Calculated properties

Task: estimate the r2SCAN+rVV10 result for tetragonal (P4mm) PbTiO<sub>3</sub>(001) sandwiched between short-circuited Cu(001) electrodes (film: 16 cation layers, terminations: TiO<sub>2</sub> (bottom) and PbO (top), electrodes: fcc Cu strained to the film, model: abrupt single-domain, polarization: up, spontaneously reversed from down) (remark: not checked against measurements; the electrode is strained by up to 8.7%; a band edge is near the Fermi level in r2SCAN+rVV10, so carriers may spill into the film).
Answer: electric field in the film perpendicular to the interfaces (positive in the polarisation direction) -2.2 MV/cm

Task: estimate the binary-encounter-Bethe (BEB) theory on G0W0 levels//ωB97X-D3(BJ) result for gaseous SnH3(hmds) (name: (bis(trimethylsilyl)amido)trihydridotin) (remark: not checked against measurements).
Answer: total electron-impact ionization cross section Q<sub>ion</sub>(70 eV) 33.7 Å², total electron-impact ionization cross section Q<sub>ion</sub>(100 eV) 32.1 Å², total electron-impact ionization cross section Q<sub>ion</sub>(200 eV) 24.6 Å², total electron-impact ionization cross section Q<sub>ion</sub>(500 eV) 14.0 Å² and total electron-impact ionization cross section Q<sub>ion</sub>(1000 eV) 8.38 Å²

Task: estimate the r2SCAN result for diffusion of the interstitial Cu along the Σ5 (001) twist grain boundary in rock-salt TiN (remark: not checked against measurements).
Answer: E<sub>segr</sub> vs the same defect in bulk TiN (<0 = bound) -7.27 eV

Q: What does RPBE//rev-vdW-DF2 give for *CH<sub>3</sub> decomposition to *CH<sub>2</sub> + *H over Ir(211) already covered by 8.2 CH<sub>3</sub>/nm² (slab area 1.09 × 10⁻¹⁴ cm² per cell) (remark: the barrier may be too high, as the path starts above the reactants' lowest state)?
A: The forward barrier E<sub>a</sub>,fwd, referenced to the adsorbed reactant is 0.64 eV and the ΔΔE_TS (covered − clean, each vs. gas phase) is 2.17 eV.

Q: What does B3LYP-D4/C-PCM give for the first intermediate in the aqueous cleavage of the Si-O bond of Si(OH)3-OSi(NH2)3 (a cluster model of silicon oxynitride) by water (3 further explicit waters, in pure water, associative path; at this point: adduct)?
A: The interatomic distance r(Si-O) for the bond to the departing group is 1.646 Å.

Q: What does r2SCAN on HSE06 geometries give for the Ga<sub>Hf</sub>-N<sub>O</sub> associate in ordered Hf<sub>0.5</sub>Zr<sub>0.5</sub>O<sub>2</sub> (No. 7) (polar orthorhombic phase, Hf and Zr in alternate (001) planes, charge -1, spin 1/2, on the O site with 2 Hf and 1 Zr at a mean 2.11 Å, about C1 symmetry, nucleus: O with 1 Hf at 2.03 Å and 2 Zr at 2.03 to 2.13 Å, 2.91 Å from the atom with the most spin) (remark: this charge is never the stable one)?
A: The ¹⁷O quadrupole coupling constant is -1.00 MHz and the spin density integrated over the atom's Voronoi cell is 0.017 electrons.

Q: What does r2SCAN give for a Ga dangling bond (backed by three N) after Br addition, near the interface of Si<sub>3</sub>N<sub>4</sub> on the polar faces of GaN (distance from interface 1 0.6 Å, within GaN, (0001) Ga-face in contact with Si<sub>3</sub>N<sub>4</sub>) (remark: one site in one model; the defect moves or rebonds away from this site; the site was built around H, so may be tight; a lower structure may be missing; the passivant also bonds to other atoms; not checked against measurements)?
A: The binding energy with respect to free atomic bromine for a Fermi level at the GaN conduction-band edge (positive means favourable) is 1.42 eV.

Q: What does PBEsol give for S diffusion along the coincidence interface of Cu(111) with Ta-terminated trigonal Ta2N(0001) (matched at 13:9 surface cells, rotated by 13.9°, Ta2N strained by -1.2% and -1.2%) (remark: the same calculation in r2SCAN missed its lab check; an idealized interface)?
A: The E(substitutional S) − E(most stable S state there) is 0.08 eV and the relative energy of the substitutional S–vacancy pair on Cu sites, referenced to the most stable S state there is 0.00 eV.

Task: estimate the optB88-vdW on rev-vdW-DF2 geometries result for an ordered monolayer of the phosphonic acid C2H7O3P (R-PO(OH)2 → RPO3H* + ½ H2, R = ethyl) on clean NiAl(110) surface (remark: this kind of calculation missed its lab check).
Answer: optimal packing density in terms of energy per molecule, comparing 3.46 and 4.33 4.33 molecules/nm²

Q: What does ωB97X-D3(BJ) give for the transition state for protolytic elimination of CH<sub>4</sub> from Ga(CH<sub>3</sub>)<sub>3</sub> + (CH<sub>3</sub>)<sub>3</sub>CNH<sub>2</sub> to form Ga((CH<sub>3</sub>)<sub>3</sub>CNH)(CH<sub>3</sub>)<sub>2</sub> in the gas phase (singlet pathway)?
A: The distance between the Ga and C atoms of the bond being broken is 2.26 Å, the MBO(Ga–C) for the breaking bond is 0.52, the distance between the H and N atoms of the bond being broken is 1.34 Å, the MBO(H–N) for the breaking bond is 0.36, the distance between the Ga and N atoms of the bond being made is 2.00 Å and the Mayer bond order of the developing gallium–nitrogen bond is 0.63.

Q: What does LAK on r2SCAN geometries give for an O atom (bonded to 2 In, 1 Ga and 1 Zn; 2.64 Å from the defect) at an O vacancy with one H 3.6 Å away (charge -1; as H on metal; the missing O was bonded to 2 In and 1 Zn; the metals nearest to the vacant site are In at 1.6 Å, In at 2.1 Å, In at 2.2 Å, Zn at 2.6 Å and Zn at 3.1 Å) in amorphous In-Ga-Zn oxide (In:Ga:Zn = 3:1:1) (remark: such values missed their lab check; a learned potential made the glass; it may ionize in a larger cell; metals trap two of the electrons, and in HSE06 such forms are almost never as stable as charge +1)?
A: The ¹⁷O quadrupolar coupling constant C_Q is -0.60 MHz.

Task: estimate the rev-vdW-DF2//r2SCAN+rVV10 result for the ligand transfer F* + HBr → Br* + HF, which hands Br to a top Mg atom (originally bonded to 5 F) on MgF<sub>2</sub> surface with (110) orientation (periodic surface cell, 1.58 nm² in area) (remark: not checked against measurements).
Answer: E<sub>ads</sub> before reaction (negative = bound) -0.72 eV

Q: What does r2SCAN give for an O atom (bonded to 4 Zn; to 5 Zn without the defect; 3.74 Å from the defect) at interstitial H (charge -1; as a hydroxyl; nearest metals Zn at 2.3 Å, Zn at 2.4 Å, Zn at 2.6 Å, Ga at 2.6 Å and Zn at 2.6 Å) in amorphous GaZnO_x (Ga/Zn = 1/5) (remark: not checked against measurements; a learned potential made the glass; metals trap two of the electrons, and in HSE06 such forms are almost never as stable as charge +1; includes a lasting rearrangement of the glass; without the cell's charged background, about 0.2 eV higher per unit of positive charge; with the core hole its sign may differ)?
A: The O 1s BE shift (initial state only) vs. mean O BE of the defect-free film is -0.07 eV and the O 1s binding energy shift without final-state effects, relative to the same atom in the absence of the defect is -0.65 eV.

Task: estimate the r2SCAN+rVV10 result for the reaction GeCl2(g) → GeCl2* (addition to dangling bonds; the Ge atom bridges the two sites) at two bonded surface atoms (bare Ge and bare Ge) on otherwise H-terminated Ge(110) (slab model with a 1.36 nm² lateral cell) (remark: this method missed its lab check on barriers; a barrierless path may exist; a lower path may exist).
Answer: E<sub>a</sub> from the adsorbed state 0.19 eV, transition state energy with respect to the isolated reactants -0.73 eV and reverse barrier 0.30 eV

Task: estimate the r2SCAN+rVV10 result for a free-standing (101) film of 6 cation layers cut from tetragonal (P42/nmc) HfO2 (indexed on a 3.6 × 3.6 × 5.2 Å cell, bare, doped with 2 Sc for Hf and 1 O vacancy per 45 Å² cell, dopants in the second cation layer) (remark: not checked against measurements; the doped film is only metastable).
Answer: mean change on doping in the bond vectors of cation layer 1, counted from the face near the dopants 0.50 Å, mean change on doping in the bond vectors of cation layer 2, counted from the face near the dopants 0.30 Å, mean change on doping in the bond vectors of cation layer 3, counted from the face near the dopants 0.10 Å, mean change on doping in the bond vectors of cation layer 4, counted from the face near the dopants 0.03 Å, mean change on doping in the bond vectors of cation layer 5, counted from the face near the dopants 0.01 Å and mean change on doping in the bond vectors of cation layer 6, counted from the face near the dopants 0.00 Å

Q: What does HISS give for the Li<sub>Ga</sub>-Zn<sub>Ga</sub> associate in GaN (net spin moment: 2 μB for charge -1, 1 μB for charge -2) (remark: the pair isn't bound at some charges; such barriers missed their lab check, and real ones can be far lower)?
A: The Marcus barrier height for electron trapping at the defect with charge -1 is 0.93 eV and the non-radiative hole-capture barrier by Marcus theory, starting from charge state -2 is 0.10 eV.

Q: What does PBEsol give for a F<sub>i</sub> center in ZnTe (in the most stable geometry along its diffusion pathway) (remark: not checked against measurements)?
A: The defect relaxation volume in charge state -1 at E<sub>F</sub> = E<sub>VBM</sub> is 1.9 Å³ and the ΔV<sub>rel</sub> (q = -1, E<sub>F</sub> = E<sub>C</sub>) is -13.2 Å³.

Task: estimate the optB88-vdW on rev-vdW-DF2 geometries result for an ordered monolayer of the thiol C18H38S (R-SH → RS* + ½ H2, R = octadecyl) on (0001) face of bare ruthenium (4.54 molecules per square nanometre, with 2 in the computational cell) (remark: not checked against measurements).
Answer: monolayer formation energy per molecule from the uncoated substrate and the vapor (negative values favorable) -4.18 eV

Q: What does HSE06 on r2SCAN geometries give for an O atom (bonded to 4 In at 2.13 to 2.27 Å) in amorphous InGaO_x (In/Ga = 2/1) (non-defective cell, melt-quench realization 7) (remark: such values missed their lab check; a learned potential made the glass)?
A: The ¹⁷O quadrupolar coupling constant C_Q is -1.62 MHz.

Task: estimate the PBE0-D3(BJ)//ωB97X-D3(BJ) result for the gas-phase silylation Sc(N(CH3)2)3 + Si2H6 → Sc(N(CH3)2)2(SiH3) + SiH3N(CH3)2 (remark: not checked against measurements).
Answer: TS enthalpy at 298 K relative to separated reactants (singlet pathway, step 1 of 2) -30.0 kJ mol⁻¹

Q: What does r2SCAN give for zinc on the hafnium site near the interface of a-HfO<sub>2</sub> on a-InGaZn<sub>4</sub>O<sub>7</sub> (site 5.9 Å deep on the a-HfO<sub>2</sub> side of interface 1, coordinated by 6 O, E<sub>F</sub> = E<sub>VBM</sub>(a-InGaZn<sub>4</sub>O<sub>7</sub>), μ_Zn and μ_Hf from bulk hcp Zn and hcp Hf) (remark: one site in one model; not checked against measurements)?
A: The ΔE<sub>f</sub>, charge state -1 is 10.55 eV and the ΔE<sub>f</sub>, charge state -2 is 11.16 eV.

Q: What does LAK on r2SCAN geometries give for a Ga atom (with a share of the trapped electrons; neighbours O at 1.84, 1.92 and 1.95 Å; nearest metal Ga at 2.47 Å; 1.65 Å from the defect) at an O vacancy with one H 2.8 Å away (charge -1; as H on metal; the missing O was bonded to 3 Ga; the metals nearest to the vacant site are Ga at 1.5 Å, Ga at 1.6 Å, Ga at 2.3 Å, Ga at 2.9 Å and Ga at 3.1 Å) in amorphous Ga-Zn oxide (Ga:Zn = 5:1) (remark: such values missed their lab check; a learned potential made the glass; metals trap two of the electrons)?
A: The ⁷¹Ga C_Q is -27.6 MHz and the EFG asymmetry parameter η is 0.39.

Q: What does ωB97M-V/C-PCM//B3LYP-D4 give for aqueous-phase Sc–O bond breaking by the HF<sub>2</sub>⁻ anion in scandium silicate modeled by the Sc(OH)<sub>2</sub>(H<sub>2</sub>O)-OSi(OH)<sub>3</sub> cluster (3 extra explicit H2O, [etchant] = 1 M, incoming ligand coordinates to the metal first) (remark: this method missed its lab check; includes the metal's uptake of water; the metal may hold too few waters; forms with a further bridge, which can be much lower, were left out)?
A: The Gibbs free energy of the reactant complex relative to the separated reactants at 25 °C is -75.9 kJ mol⁻¹, the ΔG‡(TS1) vs. separated reactants (Sc–F formation, 25 °C) is -52.7 kJ mol⁻¹, the Gibbs free energy of the first intermediate (bond intact, new non-water ligand on the metal) relative to the separated reactants at 25 °C is -109.9 kJ mol⁻¹, the ΔG(separated reactants → transition state 2) for forming the Sc–F bond at 25 °C is -73.4 kJ mol⁻¹, the G(INT2) − G(separated reactants) at 25 °C (bond intact, new non-aqua ligand on the metal) is -131.8 kJ mol⁻¹ and the ΔG(TS3, 2 H transfers) vs. separated reactants at 25 °C is -106.9 kJ mol⁻¹.

Task: estimate the HSE06 result for a Cr<sub>i</sub> center in α-AlF<sub>3</sub> (remark: a lower state may be missing; less sure for a partly filled d or f shell; a charge may not be stable; the host's gap may be too narrow; the guest may have taken a host atom's site; this method missed its lab check).
Answer: E<sub>CBM</sub> - E(−/2−) 0.02 eV